First-principles data

According to r2SCAN meta-GGA, W3MoO12 (I4mm) (remark: doubtful: it includes the strain energy of another functional's geometry) has a formation enthalpy of -2.2 eV atom⁻¹.
According to AM05, Zn2SSe (P3m1) (+3% uniaxial strain along [11-20]) has a strain energy Es of 4.619 meV/atom and a uniaxial stress (tension positive) of 2.421 GPa.
At the GGA-PBE level, tetragonal HfNbN2 (No. 123) shows an average volume per atom of 11 Å³/atom.
According to SevenNet-0 (machine-learned potential), tetragonal Sr4Hf3O10 (No. 139) (remark: without LO-TO splitting) has an ω_max(Γ) of 763 cm-1.
At the r2SCAN meta-GGA level, monoclinic Al6P5As (No. 8) (constrained to the Ga6P5As lattice) shows a hole conductivity effective mass (directional harmonic mean) of 0.393 m₀.
According to r2SCAN+rVV10, trigonal PbSi3C3Sn (No. 156) (biaxially strained by -0.8% in the (0001) plane) has a unit cell dimension a of 3.096 angstrom, a c of 14.32 angstrom, a mass per unit volume of 6.234 g/cm3, an avg. NN distance rNN of 2.043 angstrom, a d_min(C–first shell) of 1.882 angstrom and a longest C bond length in the first coordination shell of 1.908 angstrom.
At the GGA-PBEsol level, monoclinic In2GeSiO7 (No. 8) (biaxially strained by +2.4% in the (001) plane) shows a strain energy Es of 6.719 meV/atom and a mean in-plane stress (negative in compression) of 3.842 GPa.
According to RPBE, tetragonal Sc2Se2Te (No. 119) has a frequency of the lowest Γ-point optical mode (negative values denote imaginary frequencies) of 43.57 cm-1.